## HCl* → Cl* + H* on NbSi2(10-12), Si termination, SiCl precoverage 3.9 nm⁻², A = 1.53 nm²
harmonic transition-state theory on r2SCAN+rVV10//rev-vdW-DF2 results
remark: the same calculation in rev-vdW-DF2 missed its lab check on clean surfaces' barriers
log10 k_fwd (s⁻¹) at 200 °C: 10.0
log10 k_fwd (s⁻¹) at 300 °C: 10.3
log10 k_fwd (s⁻¹) at 400 °C: 10.5
log10 kb (s⁻¹ per site, unit coverages) at 300 °C: 3.2
log10 of the reactive sticking probability at 300 °C, assuming no blocking by the layer: -1.5

## reaction (Cp)* → cyclo[CCHCHCHCH]* + H* on Ir(111) precovered with 3.9 N per nm², A = 1.03 nm²
harmonic transition-state theory on RPBE//rev-vdW-DF2 results
log10 k_fwd (s⁻¹) at 200 °C: 4.0
log10 k_fwd (s⁻¹) at 300 °C: 5.8
log10 k_fwd (s⁻¹) at 400 °C: 7.1
log10 kb (s⁻¹ per site, unit coverages) at 300 °C: 8.4